compound	space group	system	theory	result
Rb2H2Te	C2/c	-	PET-OMAD-S (machine-learned potential)	ΔE_f -0.59 eV per atom
GaPd2La (10-10) surface	P63/mmc	3.8 Å film	PBEsol	DOS near E_F (about ±0.2 eV) 0.781 states/eV per atom
FeY5Te4	I4/m	-	MACE-MPA-0 (machine-learned potential)	V/N 28.4 Å3/atom
MoNi5	Cmmm	(100) surface, 5.3 Å film	HSE06	DOS near E_F (about ±0.2 eV) 0.564 states/eV per atom
FeSbSe (100) surface	P21/c	11.3 Å film	HSE06	electron affinity (EA) 4.26 eV
NbAlSc2O7	Cm	neutral Nb on the Sc site (NbSc), 33-atom cell	PBEsol	theoretical largest energy gap near the Fermi level 3.562 eV; theoretical HOMO-LUMO energy gap ΔE_HL 0.267 eV
TaVGe	P-62m	Sn substituting for V, 1 in 9	PBEsol	DOS near E_F (about ±0.4 eV) 0.744 states/eV per atom; total spin magnetic moment of the cell 0.000 μB; largest atomic spin magnetic moment 0.000 μB
Si4C3Ge	Pmm2	N substitutional on C (NC) (site 2 of 2), 1 in 12	LDA	DOS near E_F (about ±0.4 eV) 0.093 states/eV per atom